Calculated properties

When TiMoAl6 (C2/m) is calculated with r2SCAN, the DOS within ~0.2 eV of EF is 0.197 states/eV per atom.
When Ba2CaNbS6 (C2/m) (at 4 GPa) is calculated with r2SCAN, the DOS within ~0.2 eV of EF is 0.535 states/eV per atom.
We ran optB86b-vdW on Y3GaSe2 (Immm) and found that its DOS within ~0.2 eV of EF is 0.239 states/eV per atom.
When V4CuNi3 (Fmm2) is calculated with TM, the DOS within ~0.2 eV of EF is 1.129 states/eV per atom.